crystal, space group, case, theory, remark, result, expt.
hexagonal Mo4InB2P, P-6m2, -, PBEsol, -, volume 13.7 Å³ per atom, -
zinc-blende SrO, F-43m, -, PBEsol, -, static dielectric constant 7.1, SrO (Fm-3m): static permittivity = 13
orthorhombic Ca2CdSbBi, Cmc21, -, r2SCAN+D4, -, electron effective mass 0.30 electron masses, -
As2SO6, C2/c, -, PBEsol, -, electron effective mass 1.75 electron masses, -
orthorhombic Li2PbS3, Imm2, -, PBEsol, doubtful, mean electronic relative permittivity 6.551; mean lattice thermal conductivity at 300 K 5.962 W/(m K); mean lattice thermal conductivity at 300 K with a single isotope of each element 6.015 W/(m K); long-wavelength refractive index (mean over directions) 2.559, -
monoclinic ordered In0.2Al0.8Sb0.8P0.2, Cm, -, r2SCAN+rVV10, -, calculated band gap 0.93 eV, -
tetragonal AlPS4 (aluminum thiophosphate), I-4, (001)-plane biaxial strain: -3%, TASK, -, calculated smallest direct gap 3.685 eV, -
ZrZn5, Cmmm, -, r2SCAN-L, -, density of states within about 0.2 eV of the Fermi level 0.379 states/eV per atom, -
monoclinic RbVI6, C2/m, -, PBEsol, -, formation energy -0.78 eV per atom, -
CoNi, R-3m, -, PBEsol, -, lowest optical phonon at the zone centre (negative if imaginary) 143.7 cm⁻¹, -
tetragonal LaGaO2S, P4mm, -, SevenNet-l3i5+D3(BJ) (machine-learned potential), -, shear modulus (Hill average) 41.96 GPa; Young's modulus (Hill average) 109.4 GPa; elastic constant C11 156.5 GPa; elastic constant C12 90.94 GPa; elastic constant C13 58.14 GPa; elastic constant C33 125.2 GPa, -
Ru2Al3, I4/mmm, -3% biaxial strain in the (110) plane, OFR2, -, volume 12.9 Å³ per atom, -
rhombohedral PdAu2Zn2, R-3m, under 6 GPa, MS0, -, volume 14.5 Å³ per atom, -
cubic ZnIr2Ga, Fm-3m, -, MACE-MPA-0 (machine-learned potential), -, lowest optical phonon at the zone centre (negative if imaginary) 140.1 cm⁻¹, -
AlGaNP, P1, -, LDA, doubtful: it includes the strain energy of another functional's geometry, formation energy -0.66 eV per atom, -
rhombohedral LaNiCuGa, R3m, -, r2SCAN+rVV10, -, volume 18.6 Å³ per atom, -